DFT-r2SCAN gives Nb2HfSi6 (C222) an E_f of -0.52 eV/atom. WC predicts that Co2Pd (P4/mmm) has an electronic DOS in a window of about ±0.2 eV centered on the Fermi energy of 1.761 states/eV per atom, a Fermi-surface average of vF of 2.305 10⁵ m/s, a spin polarization around the Fermi energy of -84.57 % and a highest spin moment of any atom of 1.972 Bohr magnetons. rSCAN gives TiSi₂ (Fm-3m) an electronic DOS in a window of about ±0.2 eV centered on the Fermi energy of 1.048 states/eV per atom and a Fermi-surface average of vF of 3.691 10⁵ m/s. PET-MAD-S 1.6 (machine-learned potential) predicts that TaNbCN (P3m1) (-2.4% biaxial strain in the (10-10) plane) (remark: without LO-TO splitting) has a highest Γ-point phonon frequency of 710 1/cm. DFT-PBEsol gives α-Ta₂C (at 20 GPa) an electronic DOS in a window of about ±0.2 eV centered on the Fermi energy of 0.230 states/eV per atom. TPSS gives wurtzite InSb (P63mc) (+2% biaxial strain in the (0001) plane) an elastic strain energy of 6.670 meV per atom and an average in-plane stress (tensile positive) of 1.516 GPa. LDA+SOC gives β-Pt₂Si (+3% uniaxial strain along [1-100]) an electronic DOS in a window of about ±0.2 eV centered on the Fermi energy of 0.202 states/eV per atom. vdW-DF-C09 gives La₂FeScO₆ (P4/mmm) a total magnetic moment per atom of 0.24 μB/atom. DFT (LDA) gives Ti2PtCu (P4mm) an E_f of -0.50 eV/atom. DFT-PBE predicts that Sc₂BC₂ (I4/mmm) has a computed bandgap energy of 0.00 eV. PET-OMat-S (machine-learned potential) predicts that SiGe5Sb8 (Pm) has a lowest ω_opt(Γ) (< 0 if imaginary) of -52.15 1/cm. DFT-PBE predicts that Ga4PAs2Sb (Pm) has an E_f of -0.28 eV/atom.